DFT results

B2S2O9, neutral O vacancy (site 5 of 5) in a sheet, 52-atom cell; PBEsol (remark: doubtful); valence band maximum below the vacuum level 8.7 eV
Y2ZrP3 (yttrium zirconium phosphide) [I4/mmm]; PBEsol; N(E) within ~0.2 eV of E_F 0.260 states/eV per atom; G_VRH 71.86 GPa; Hill-averaged Young's modulus 176.6 GPa; C11 197.1 GPa; C12 97.76 GPa; C13 28.54 GPa
Ta2NbWS8 (tantalum niobium tungsten sulfide) [P3m1], vanadium atom occupying a Ta lattice site (site 2 of 2), 1 in 6; rVV10; N(E) within ~0.4 eV of E_F 0.456 states/eV per atom; degree of spin polarisation around E_F -5.31 %; total spin magnetic moment of the cell 2.505 μ_B; maximum site-projected spin moment 1.213 μ_B
Pd-Al compound PdAl2, (110) slab, about 15 Å thick, with Si for the outermost Al; HSE06; N(E) within ~0.2 eV of E_F 0.380 states/eV per atom
Co5NiGa6 [Cmmm], (010) surface, 18.1 Å film; SOGGA; workfunction 4.8 eV
Ga2AlP2As [P1]; HSE06; calculated maximum gap around the Fermi energy 2.097 eV; calculated gap between the highest occupied and lowest unoccupied levels 2.097 eV
ordered ZrS0.4Se1.6 [C2/m], neutral Se vacancy (V_Se) (site 4 of 4), 30-atom cell, from the pure elements; vdW-DF (remark: doubtful: it includes the strain energy of another functional's geometry); defect formation energy 3.2 eV
W-Rh-Pt compound WRhPt14 [P4/mmm]; r2SCAN; N(E) within ~0.4 eV of E_F 1.151 states/eV per atom
Y3AgIn5 [P31m]; TM; N(E) within ~0.4 eV of E_F 0.451 states/eV per atom
Li2US3 [C2/m], neutral S interstitial, 36-atom cell, from the pure elements; PBEsol; defect formation energy 0.8 eV
Pt-Au-Cu compound PtAu2Cu4 [I4/mmm], Al atom occupying a Pt lattice site (Al_Pt), 1 in 4; HISS; N(E) within ~0.4 eV of E_F 0.221 states/eV per atom
V3GaC (vanadium gallium carbide) [Cmcm], (110)-oriented surface, 5.7 Å film; PBEsol; N(E) within ~0.2 eV of E_F 0.912 states/eV per atom
NbNiSi (niobium nickel silicide) [Imma]; r2SCAN; N(E) within ~0.4 eV of E_F 0.614 states/eV per atom
Nb-Ir compound NbIr [Pmma], (001)-oriented surface, 9.6 Å film; r2SCAN (remark: doubtful); surface formation energy 2.3 J m⁻²
MgZr2As2 (magnesium zirconium arsenide) [P4/mbm], (101)-oriented surface, 12.8 Å film; LDA (remark: doubtful: it includes the strain energy of another functional's geometry); surface formation energy 1.7 J m⁻²
(110) CsKSiH6 surface [F-43m], 5.7 Å film; PBEsol; calculated direct gap E_g,dir 2.289 eV
CuInTe2 [Pmn21], (100) surface, 4.4 Å film; r2SCAN; valence band maximum below the vacuum level 4.8 eV
Ni-In-Bi compound NiIn6Bi2 [P31m], neutral Bi self-interstitial (Bi_i), 27-atom cell, from the pure elements; PBEsol (remark: doubtful: the cell, or its vacuum, may be too small for this result); defect formation energy 0.3 eV
Pt-Pd compound Pt3Pd7 [C2/m], (100)-oriented surface, 13.7 Å film; HSEsol; calculated VBM–CBM gap 0.0 eV
Sn2PtS6 (tin platinum sulfide), neutral Sn-on-S antisite (Sn_S) (next to 3 Sn) in a sheet, 27-atom cell, from the pure elements; PBEsol; defect formation energy 2.6 eV
(110) Sc8C2O surface [C2/m], 16.8 Å film; PBEsol; workfunction 3.0 eV
LaSeCl [Pnma], (100) surface, 11.3 Å film; HSE06; valence band maximum below the vacuum level 6.3 eV
Bi2AsSe [R-3m], neutral As-on-Bi antisite (As_Bi), 28-atom cell, from the pure elements; HSE06 (remark: doubtful: it includes the strain energy of another functional's geometry); defect formation energy 0.3 eV
cubic zirconium mononitride, Ru atom occupying a Zr lattice site (Ru_Zr), 3.7% Ru; PBEsol; N(E) within ~0.4 eV of E_F 0.342 states/eV per atom